{"formula": "silicon", "case": "Ti in an interstitial position (Tiᵢ)", "xc": "DFT-r2SCAN", "remark": "this charge state isn't settled", "distance from the Ti atom to its nearest neighbour, Si (charge 0) [Å]": 2.42}
{"formula": "4H-silicon carbide", "sg": "P6₃mc", "case": "Ti on the C site (TiC), site 2b, first coordination shell 4 × Si, average site–Si distance 1.88 Å", "xc": "DD-RSH-CAM", "distance from the Ti atom to its nearest neighbour, Si (charge 0) [Å]": 2.17, "displacement of the Ti atom from the lattice site (charge 0) [Å]": 1.27, "distance from the Ti atom to its nearest neighbour, Si (charge -1) [Å]": 2.18, "displacement of the Ti atom from the lattice site (charge -1) [Å]": 1.19}
{"formula": "β-molybdenum disilicide", "sg": "P6₂22", "case": "Ti in an interstitial position (Tiᵢ)", "xc": "DD-RSH-CAM", "distance from the Ti atom to its nearest neighbour, Si (charge +2) [Å]": 2.21, "distance from the Ti atom to its nearest neighbour, Si (charge 0) [Å]": 2.23}
{"formula": "GeSi3", "sg": "P-4m2", "case": "Ti on Ge's site, an ordered alloy", "xc": "DFT-r2SCAN", "distance from the Ti atom to its nearest neighbour, Si (charge 0) [Å]": 2.45, "displacement of the Ti atom from the lattice site (charge 0) [Å]": 0.73}